Computed values

| Compound | Space group | System | Functional | Remark | Result |
|---|---|---|---|---|---|
| 4H-silicon carbide | P63mc | B–F defect pair (B_{C}–F_{i}), ground-state configuration in each charge state | DD-r²SCAN | not checked against measurements | E(+1/+2) - E_VBM 0.47 eV; pressure dependence of the (+2/+1) level above EV, d(ET − EV)/dP 2 meV/GPa; pressure coefficient of the (+2/+1) transition level relative to the conduction band, as depth below the CBM 1 meV/GPa |
| rutile titania | P42/mnm | Be on the Ti site (Be_{Ti}) | DD-RSH-CAM | - | E(+1/+2) - E_VBM 1.36 eV; E_CBM - E(+1/+2) 2.72 eV; E(−2/+1) - E_VBM 1.42 eV; E_CBM - E(−2/+1) 2.65 eV |
| disilicon dinitride oxide | Cmc21 | Ta on the Si site (Ta_{Si}) | r²SCAN with HSE06 band edges | spin-orbit coupling matters here, and is left out; less sure for a partly filled d or f shell; the host's gap may be too narrow; this method missed its lab check | E(0/+1) - E_VBM 3.86 eV; E_CBM - E(0/+1) 2.76 eV; E(−2/0) - E_VBM 5.09 eV; E_CBM - E(−2/0) 1.52 eV |
| C | Fd-3m | vacancy of C, net spin 1 μB at charge +1 and 0 μB at charge 0 | DD-r²SCAN | the spin is unsure; may be a broken-symmetry spin state | E(0/+1) - E_VBM 0.68 eV; E_CBM - E(0/+1) 4.91 eV |
| indium gallium zinc oxide | R3m | Ca on the In site (Ca_{In}) | r²SCAN with HSE06 band edges + a polaron self-interaction correction | may be too deep; the host's gap may be too narrow; this method missed its lab check | E(−1/0) - E_VBM 0.65 eV; E_CBM - E(−1/0) 2.38 eV |
| β-silicon nitride | - | H–O defect pair (H_{i}–O_{i}), total magnetic moment 1 μB for q = 0 and 0 μB for q = -1, metastable configuration at q = -1 | r2SCAN meta-GGA | one charge is never the lowest (negative U); this method missed its lab check | E(−1/0) - E_VBM 0.81 eV; E_CBM - E(−1/0) 4.18 eV |
| alpha-AlF3 | R-3c | interstitial N | DD-RSH-CAM | a lower state may be missing; the guest may have taken a host atom's site; the carriers may be the host's own; a charge may not be stable; the host's gap may be too wide; this method missed its lab check | E(+1/+3) - E_VBM 4.84 eV; E_CBM - E(+1/+3) 10.67 eV |
| an adatom of Se on free-standing monolayer 2H-WSe2 | - | - | dielectric-dependent range-separated hybrid r²SCAN | such values missed their lab check | E(−1/0) - E_VBM 2.45 eV; E_CBM - E(−1/0) 0.13 eV; position of the 0/-1 defect transition level relative to E_vac -3.32 eV |